DFT results

Mn2Li4As3 (space group Imm2); r2SCAN meta-GGA; incompressibility: 48 GPa
Ta5Ti7C9 (space group Cm); r2SCAN meta-GGA; incompressibility: 248 GPa
Ti5B4C3 (space group R-3m); r2SCAN meta-GGA; incompressibility: 255 GPa
NiLaGe3 (space group I4mm); r2SCAN meta-GGA; incompressibility: 99 GPa
ScCoTe (space group F-43m); r2SCAN meta-GGA; incompressibility: 121 GPa
Al3BC (space group P63/mmc); r2SCAN meta-GGA; incompressibility: 153 GPa
HfZrAl6 (space group I4mm); DFT (PBEsol); incompressibility: 110 GPa
CsTaB2O6 (space group R-3m); r2SCAN meta-GGA; incompressibility: 65 GPa
TiMg2B6 (space group Pbam); r2SCAN meta-GGA; incompressibility: 172 GPa
BaHfS3 (barium hafnium sulfide) (space group R-3); r2SCAN meta-GGA; incompressibility: 47 GPa
ordered Zr0.75Ti0.25O2 (space group P1); r2SCAN meta-GGA; incompressibility: 198 GPa
GaIn5Ni3Li6O15 (space group C2/c); r2SCAN meta-GGA; incompressibility: 136 GPa
half-Heusler PdZrGe; r2SCAN meta-GGA; incompressibility: 142 GPa
GaZnLi2 (space group F-43m); r2SCAN meta-GGA; incompressibility: 51 GPa
CuPrRaS3 (space group Pnma); r2SCAN+rVV10; incompressibility: 67 GPa
ZrO (zirconium monoxide) (space group Pm-3m); r2SCAN meta-GGA; incompressibility: 188 GPa
KSr2BiTi4O12 (space group Pmm2); r2SCAN meta-GGA; incompressibility: 120 GPa
Si13C14P (space group R3); r2SCAN meta-GGA; incompressibility: 230 GPa
Fe2SrO4 (space group P21/c); r2SCAN meta-GGA; incompressibility: 69 GPa
ScNdTe6 (space group C2/m); r2SCAN+rVV10; incompressibility: 45 GPa
V3Ir2CrO12 (space group Cmm2); r2SCAN+U; incompressibility: 258 GPa
Mn3VDy4B16 (space group Pm); r2SCAN meta-GGA; incompressibility: 198 GPa
YLa3Sb4Te4 (space group Pm); r2SCAN+rVV10; incompressibility: 59 GPa
TiMn2O6 (space group Pnnm); r2SCAN+U; incompressibility: 242 GPa